Simulation summary

At the transition-state theory on r2SCAN+rVV10 level, the reaction O-H* + MoO2Br2 → O-MoOBr2(OH)* on TiN(111) surface with a full O monolayer at bulk-continuation N sites, one in three O present as O-H (at a gas pressure of 10 Pa, in a 0.93 nm² simulation cell) (remark: this method missed its lab check on sticking probabilities; crowded by its periodic images; the adsorbed molecule is an ion) shows a log10(forward TOF / s⁻¹) at 250 °C, without the back reaction of 4.1.

At the transition-state theory on optB88-vdW//r2SCAN+rVV10 level, the reaction MoCl5 → MoCl4* + Cl* at a full inhibitor layer of C6H6 (bound by C6H6 → C6H5* + ½ H2; 2.6 per nm²), less one molecule per cell, on pristine Mo(110) (at a gas pressure of 10 Pa, in a 1.54 nm² simulation cell) (remark: not checked against measurements; no saddle was found; the products lie above the transition state; with estimated vibrations) shows a log10(forward TOF / s⁻¹) at 400 °C, without the back reaction of 4.1.